Calculated properties

Calculations on a Co_Si center in 4H-silicon carbide (lowest formation energy configuration for each q) with HSEsol (remark: not checked against measurements) yield an algebraically smallest eigenvalue of Pij, the elastic dipole tensor, in the -2 charge state with EF at the valence-band edge (positive if the crystal expands) of 4.4 eV, an intermediate principal value of the elastic dipole tensor (positive = expansive) for charge state -2, Fermi level at the VBM of 4.4 eV and a P1 in the -2 charge state for EF = Ev (elastic dipole principal values ordered P1 ≥ P2 ≥ P3, positive for dilatation of the crystal) of 13.0 eV.

Calculations on a Hg_Ga center in gallium nitride (GaN) (lowest formation energy configuration for each q) with DD-r²SCAN (remark: not checked against measurements) yield an algebraically smallest eigenvalue of Pij, the elastic dipole tensor, in the -1 charge state with EF at the valence-band edge (positive if the crystal expands) of 11.7 eV, an intermediate principal value of the elastic dipole tensor (positive = expansive) for charge state -1, Fermi level at the VBM of 11.7 eV and a P1 in the -1 charge state for EF = Ev (elastic dipole principal values ordered P1 ≥ P2 ≥ P3, positive for dilatation of the crystal) of 15.5 eV.

With DFT (r2SCAN), we obtain for F_O-C_O in polar orthorhombic hafnium oxide (Pca21, no. 29) (lowest formation energy configuration for each q) (remark: not checked against measurements) an algebraically smallest eigenvalue of Pij, the elastic dipole tensor, in the +1 charge state with EF at the valence-band edge (positive if the crystal expands) of 3.4 eV, an intermediate principal value of the elastic dipole tensor (positive = expansive) for charge state +1, Fermi level at the VBM of 10.8 eV and a P1 in the +1 charge state for EF = Ev (elastic dipole principal values ordered P1 ≥ P2 ≥ P3, positive for dilatation of the crystal) of 15.5 eV.

With DFT (r2SCAN), we obtain for Zr on Rh's site next to a vacancy of Rh in Rh (Fm-3m) (in the lowest form on its migration path) (remark: the same calculation in PBEsol missed its lab check) a lowest principal elastic dipole moment (positive sign: defect expands the lattice) of -1.3 eV, an intermediate eigenvalue of the elastic dipole tensor (positive for lattice expansion) of 3.1 eV and a largest principal value of the elastic dipole tensor (positive for lattice expansion) of 4.2 eV.

Calculations on H_i-V_O in A-type lanthanum oxide (lowest formation energy configuration for each q) with DFT (r2SCAN) (remark: the spin is unsure; the supercell may bias an open shell's anisotropy; not checked against measurements) yield an algebraically smallest eigenvalue of Pij, the elastic dipole tensor, in the -2 charge state with EF at the valence-band edge (positive if the crystal expands) of 1.3 eV, an intermediate principal value of the elastic dipole tensor (positive = expansive) for charge state -2, Fermi level at the VBM of 8.2 eV and a P1 in the -2 charge state for EF = Ev (elastic dipole principal values ordered P1 ≥ P2 ≥ P3, positive for dilatation of the crystal) of 8.2 eV.

Calculations on a Hf_i center in low quartz (silica) (most stable configuration on the diffusion path) with DFT-PBEsol (remark: depends on the cell's size; a rival form or path lies close; not checked against measurements) yield an algebraically smallest eigenvalue of Pij, the elastic dipole tensor, in the +4 charge state with EF at the valence-band edge (positive if the crystal expands) of -12.1 eV, an intermediate principal value of the elastic dipole tensor (positive = expansive) for charge state +4, Fermi level at the VBM of -3.6 eV and a P1 in the +4 charge state for EF = Ev (elastic dipole principal values ordered P1 ≥ P2 ≥ P3, positive for dilatation of the crystal) of -0.5 eV.

Calculations on a Ta_Al center in aluminum nitride (AlN) (lowest formation energy configuration for each q) with hybrid DFT (HSE06) (remark: not checked against measurements) yield a minimum principal component of the elastic dipole tensor for q = 0 (positive = expansive) of 3.7 eV, a P2 (q = 0), elastic dipole tensor eigenvalue with P1 ≤ P2 ≤ P3 (positive for expansion) of 12.7 eV and a largest principal value of the elastic dipole tensor in charge state 0 (positive for lattice expansion) of 12.7 eV.

Calculations on V_Si-V_N in β-silicon nitride (P63/m, no. 176) (lowest formation energy configuration for each q) with hybrid DFT (HSE06) (remark: not checked against measurements) yield an algebraically smallest eigenvalue of Pij, the elastic dipole tensor, in the -3 charge state with EF at the valence-band edge (positive if the crystal expands) of -12.2 eV, an intermediate principal value of the elastic dipole tensor (positive = expansive) for charge state -3, Fermi level at the VBM of 0.3 eV and a P1 in the -3 charge state for EF = Ev (elastic dipole principal values ordered P1 ≥ P2 ≥ P3, positive for dilatation of the crystal) of 6.7 eV.

With DFT (r2SCAN), we obtain for a Ge_i center in CuAu-I ordered InGaAs2 (P-4m2, no. 115) (ordered alloy, lowest-energy configuration along the migration path) (remark: a rival form or path lies close; not checked against measurements) an algebraically smallest eigenvalue of Pij, the elastic dipole tensor, in the +2 charge state with EF at the valence-band edge (positive if the crystal expands) of 9.1 eV, an intermediate principal value of the elastic dipole tensor (positive = expansive) for charge state +2, Fermi level at the VBM of 13.6 eV and a P1 in the +2 charge state for EF = Ev (elastic dipole principal values ordered P1 ≥ P2 ≥ P3, positive for dilatation of the crystal) of 13.6 eV.

With DFT (r2SCAN), we obtain for an Ag_Al center in sapphire (alumina) (lowest formation energy configuration for each q) (remark: the supercell may bias an open shell's anisotropy; not checked against measurements) a minimum principal component of the elastic dipole tensor for q = 0 (positive = expansive) of 13.7 eV, a P2 (q = 0), elastic dipole tensor eigenvalue with P1 ≤ P2 ≤ P3 (positive for expansion) of 15.9 eV and a largest principal value of the elastic dipole tensor in charge state 0 (positive for lattice expansion) of 15.9 eV.

Calculations on V_O-N_O in cubic yttrium oxide (lowest formation energy configuration for each q) with hybrid DFT (HSE06) (remark: the supercell may bias an open shell's anisotropy; not checked against measurements) yield a minimum principal component of the elastic dipole tensor for q = 0 (positive = expansive) of 1.7 eV, a P2 (q = 0), elastic dipole tensor eigenvalue with P1 ≤ P2 ≤ P3 (positive for expansion) of 2.8 eV and a largest principal value of the elastic dipole tensor in charge state 0 (positive for lattice expansion) of 5.8 eV.

Calculations on a vacancy of Si next to interstitial Cl in diamond cubic Si (Fd-3m) (in its lowest form at each charge) with DD-r²SCAN yield an algebraically smallest eigenvalue of Pij, the elastic dipole tensor, in the +2 charge state with EF at the valence-band edge (positive if the crystal expands) of 4.3 eV, an intermediate principal value of the elastic dipole tensor (positive = expansive) for charge state +2, Fermi level at the VBM of 7.9 eV and a P1 in the +2 charge state for EF = Ev (elastic dipole principal values ordered P1 ≥ P2 ≥ P3, positive for dilatation of the crystal) of 8.6 eV.